Computed values

Calculations on Hf3N4 in R-3m with DFT-r2SCAN yield a crystal density of 11.80 g/cc, an average nearest-neighbor distance of 2.123 Å, a unit cell dimension a of 3.386 Å and an average distance from the Hf site to the atoms in its nearest-neighbour shell of 2.156 Å. Experimentally, Hf3N4 (cubic (c-Hf3N4), I-43d) has a density of 13.06 g/cm³.
Calculations on Cd5MgSe4Te2 in P3m1 with DFT-r2SCAN yield a crystal density of 5.253 g/cc, an average nearest-neighbor distance of 2.678 Å, a unit cell dimension a of 4.422 Å, a c-axis lattice parameter of 21.61 Å and a mean distance between the magnesium site and the 4 closest atoms of 2.628 Å.
With DFT-HSE06, we obtain for rock-salt ZnO (uniaxial [001] strain of -1%) a crystal density of 6.937 g/cc, an average nearest-neighbor distance of 2.116 Å, a minimum first-shell distance around Zn of 2.116 Å, a distance from zinc to the furthest atom in its first coordination sphere of 2.146 Å and an avg. transverse strain εT of 0.390 %. Experimentally, unstrained ZnO (rock salt, Fm-3m) has a density of 6.91 g/cm³.
Calculations on BaVBiO6 in P312 with DFT-r2SCAN yield a crystal density of 5.811 g/cc, an average nearest-neighbor distance of 2.003 Å, a unit cell dimension a of 5.358 Å, a c-axis lattice parameter of 5.669 Å and a mean distance between the bismuth site and the 6 closest atoms of 2.099 Å.
With r²SCAN+rVV10, we obtain for CdI2-type HfSe2 a crystal density of 7.384 g/cc, an average nearest-neighbor distance of 2.669 Å, a unit cell dimension a of 3.751 Å, a c-axis lattice parameter of 6.207 Å and a mean distance between the hafnium site and the 6 closest atoms of 2.669 Å. When it is measured, the density is 7.46 g/cm³ and a = 3.74, c = 6.14 Å (1T).
Calculations on Al3BN2As2 in Cm with DFT-r2SCAN yield a crystal density of 4.009 g/cc, an average nearest-neighbor distance of 1.888 Å, a unit cell dimension a of 12.47 Å, a b of 3.412 Å, a c-axis lattice parameter of 5.893 Å and a β (conventional cell) of 117.1 deg.
Calculations on Ge2PtSe3S3 in Cm with r²SCAN+rVV10 yield a crystal density of 5.826 g/cc, an average nearest-neighbor distance of 2.431 Å, a unit cell dimension a of 13.24 Å, a b of 3.549 Å, a c-axis lattice parameter of 8.566 Å and a β (conventional cell) of 107.6 deg.
Calculations on BaLaPd6Au4 in Immm with DFT-PBEsol yield a crystal density of 12.18 g/cc, an average nearest-neighbor distance of 2.783 Å, a unit cell dimension a of 5.505 Å, a b of 8.845 Å, a c-axis lattice parameter of 9.537 Å and a mean distance between the barium site and the 18 closest atoms of 3.424 Å.
With DFT-r2SCAN, we obtain for NaSbF6 in R-3 a crystal density of 3.688 g/cc, an average nearest-neighbor distance of 1.941 Å and a mean distance between the antimony site and the 6 closest atoms of 1.896 Å.
Calculations on Zr2MoPd in P4/mmm with DFT-r2SCAN yield a crystal density of 8.624 g/cc, an average nearest-neighbor distance of 2.871 Å, a unit cell dimension a of 3.355 Å, a c-axis lattice parameter of 6.584 Å and a mean distance between the palladium site and the 14 closest atoms of 3.098 Å.
Calculations on RuZn2 in P4/mmm with DFT-r2SCAN yield a crystal density of 7.593 g/cc, an average nearest-neighbor distance of 2.558 Å, a unit cell dimension a of 4.382 Å, a c-axis lattice parameter of 2.641 Å and a mean distance between the zinc site and the 10 closest atoms of 2.791 Å.
With DFT-r2SCAN, we obtain for La3Y2LuSe3S3 in Cm a crystal density of 6.262 g/cc, an average nearest-neighbor distance of 2.792 Å, a unit cell dimension a of 7.021 Å, a b of 12.15 Å, a c-axis lattice parameter of 7.241 Å and a β (conventional cell) of 108.8 deg.